ωB97M-V/SMD//B3LYP-D4 gives the first intermediate in the aqueous cleavage of the Si-N bond of Si(CH2SiH3)(OH)2-NHSiH3 (a cluster model of SiCN) by water (helped by H3PO4) (3 further explicit waters, etchant at 1 mol/L, associative path; at this point: adduct) a WBI of the Si–N bond to the leaving group of 0.40, a partial charge on the central Si from IAO population analysis of 1.74 e and an IAO partial charge of the leaving nitrogen atom of -0.93 e.
r2SCAN meta-GGA predicts that an O atom (bonded to 2 In and 1 Ga; 3.15 Å from the defect) at an O vacancy holding two H (charge +2; as one H on metal and a hydroxyl; the missing O was bonded to 2 In and 2 Ga; nearest metals Ga at 1.8 Å, Ga at 2.2 Å, In at 2.4 Å, In at 2.5 Å and Zn at 3.5 Å) in non-crystalline In–Ga–Zn oxide with [In]:[Ga]:[Zn] = 4:2:3 (remark: not checked against measurements; a learned potential made the glass; without the cell's charged background, about 0.2 eV higher per unit of positive charge; with the core hole its sign may differ) has an initial-state O 1s binding energy relative to the average for oxygen in the defect-free film of -0.12 eV and an initial-state O 1s core-level shift (CLS) from the same atom's binding energy in the pristine structure of 0.33 eV.